DFT results

| formula | space group | system | theory | result |
|---|---|---|---|---|
| ZrSnS4 | Imma | (110) surface, 7.7 Å film | optB88-vdW | conduction band minimum below the vacuum level 5.49 eV |
| tetragonal BiGa2Sn2 | I4/mmm | (1 0 1)-oriented surface, d_slab = 3.8 Å | DFT (r2SCAN) | surface energy per unit area 0.50 J/m^2 |